Simulation summary

LAK on r²SCAN geometries gives an In atom (bonded to 5 O at 2.06 to 2.32 Å) in a-InGaZnO4 (low density, 4.75 g/cc) (defect-free, quenched sample 3) (remark: such values missed their lab check, which had only other elements; a learned potential made the glass; the sign means little, as η is near 1) a C_Q(¹¹⁵In) of 193 MHz.